{"formula": "ZrTe2", "case": "nanosheet, -1.5% equibiaxial in-plane strain", "xc": "PBEsol", "lowest zone-center optical phonon frequency (negative if imaginary) [cm⁻¹]": 97.00}